rev-vdW-DF2 predicts that TiSe2 in #167 (element: Mg) has a mean binding energy of Mg in the voids of 1.90 eV, a mean voltage on filling with Mg of 0.95 V, a swelling on filling with Mg of 1.8 % and a Mg atoms taken up per formula unit of 0.070.